Rh2O3(II)-type indium sesquioxide(010) surface, 8.4 Å thick film
functional: PBEsol
calculated smallest direct gap: 0.240 eV
measured: bulk In2O3 (Ia-3): band gap 2.6 eV